DFT results

Compound	Space group	Case	Theory	Remark	Result
Au4Lu	I4/m	-	WC	-	electronic DOS in a window of about ±0.2 eV centered on the Fermi energy 0.270 states/eV per atom
CuRh2Si	Fm-3m	Zn dopant on a Cu site, substitution level 1/8	PBEsol	-	electronic DOS in a window of about ±0.4 eV centered on the Fermi energy 0.387 states/eV per atom
GePd2	P31m	As dopant on a Pd site (11-fold site), substitution level 1/18	WC	-	electronic DOS in a window of about ±0.4 eV centered on the Fermi energy 0.245 states/eV per atom
TiPdNiAl	F-43m	(110) surface, 10.6 Å film	r2SCAN	-	calculated bandgap energy 0.00 eV
BiCaI6K(11-20) surface	P312	7.9 Å thin film	PBEsol	-	ionization potential 6.35 eV
AuPtSn2Sr	-	(100) thin film, ca. 9 Å thick, in the ordered crystal's own setting, outermost Sn sites occupied by Pb	mBEEF	-	workfunction 3.99 eV
Au3Cu2	I4/mmm	Fe dopant on a Cu site, substitution level 1/10	PBEsol	-	ΔE_sub 0.78 eV
CMgTi2(11-20) surface	R3m	4.6 Å thin film	r2SCAN	-	electronic DOS in a window of about ±0.2 eV centered on the Fermi energy 0.924 states/eV per atom
Hf5MoRu4(1 0 1) surface	P4/mmm	9.5 Å thin film	PBEsol	-	specific surface energy 3.00 J m-2
NiP7Zn4	P1	intermediate pair configuration	r2SCAN+rVV10	doubtful: the reference from which the result counts may be unsound	defect pairing energy (negative when pairing is favourable) -0.785 eV
C2HfN2Ti3(11-20) surface	R3m	7.7 Å thin film	optB86b-vdW	-	electronic DOS in a window of about ±0.2 eV centered on the Fermi energy 0.355 states/eV per atom
layered LiO2Rh(11-20) surface	-	9.1 Å thin film	N12-SX	-	EA 3.68 eV
Ag2AuMg3	P-3m1	neutral Ag antisite on the Au site, 36-atom supercell, elemental reference states	MS-B86bl	doubtful: it includes the strain energy of another functional's geometry	formation energy 0.84 eV
Hf2ScSi2	P4/mbm	-	LDA	-	electronic DOS in a window of about ±0.2 eV centered on the Fermi energy 0.986 states/eV per atom
As2CrMo	Pmc21	-	r2SCAN+rVV10	-	electronic DOS in a window of about ±0.2 eV centered on the Fermi energy 0.706 states/eV per atom
CoMn2Zn(1 1 0) surface	P4mm	8.0 Å thin film	HISS	doubtful	workfunction 4.47 eV
NbTi2SiC4	P3m1	(11-20) surface, 8.1 Å film	optB88-vdW	doubtful: it includes the strain energy of another functional's geometry	specific surface energy 2.04 J m-2
CdI2	-	2D slab	HSE06	-	calculated maximum gap around the Fermi energy 3.481 eV; calculated gap between the highest occupied and lowest unoccupied levels 3.481 eV
Pb3Se2Sn2Te3(1 0 0) surface	C2/m	12.8 Å thin film	r2SCAN	-	ionization potential 4.37 eV
HgSe3Zn2	Cc	S dopant on a Se site (site 2 of 3), substitution level 1/18	HSE06	-	calculated maximum gap around the Fermi energy 1.414 eV; calculated gap between the highest occupied and lowest unoccupied levels 1.414 eV
Al5Fe2Ti(1 0 0) surface	I4/mmm	5.9 Å thin film	r2SCAN	-	electronic DOS in a window of about ±0.2 eV centered on the Fermi energy 0.465 states/eV per atom; electron spin polarization in an energy window around EF -19.59 %; largest local magnetic moment (spin contribution) 2.696 Bohr magnetons
C14 Be2Re(10-10) surface	-	3.8 Å thin film	TASK	-	electronic DOS in a window of about ±0.2 eV centered on the Fermi energy 0.401 states/eV per atom
As2GaIn4P3(1 0 0) surface	Imm2	6.2 Å thin film	PBEsol	-	EA 4.67 eV
IrSb2(0 1 0) surface	P21/c	13.1 Å thin film	TPSS	-	workfunction 4.62 eV
NTaW	P3m1	neutral vacant N site, 27-atom supercell, elemental reference states	PET-MAD-S 1.6 (machine-learned potential)	-	formation energy 1.33 eV
B2O6PbRa	R-3	neutral vacant B site, 30 atoms/cell	r2SCAN+rVV10	-	total magnetic moment per cell 3 Bohr magnetons; largest local magnetic moment (spin contribution) 0.976 Bohr magnetons
Ba3Bi4Sc2	C2/m	neutral vacant Bi site (6-fold site), 27 atoms/cell	N12	-	total magnetic moment per cell 1.012 Bohr magnetons; largest local magnetic moment (spin contribution) 0.124 Bohr magnetons
F6KLiRh(11-20) surface	P312	7.8 Å thin film	r2SCAN	-	mean nearest-neighbour (NN) spacing 1.936 Å; geometric slab thickness excluding atomic radii 7.209 Å; shortest interatomic distance 1.710 Å
TaNO	C2/m	(001) surface, 19.2 Å film	PBEsol	-	EA 4.45 eV
LaPdSn	Pnma	(001) surface, 11.9 Å film	r2SCAN	-	specific surface energy 1.24 J m-2
In2Se	P-3m1	(11-20) surface, 8.1 Å film	HSE06	doubtful: it includes the strain energy of another functional's geometry	specific surface energy 0.17 J m-2
GeSc2Te4(0 0 1) surface	P-1	12.8 Å thin film	PBEsol	-	EA 4.77 eV